Computed values

Formula  Space group  Functional  Largest persistent d-electron local moment in the paramagnet [μB]  Largest equal-time local magnetic moment of any d shell [μB]  Ratio of the quasiparticle effective mass to the band mass
TiCoAl2  P4/mmm  PBEsol+DMFT  0.307  1.672  1.407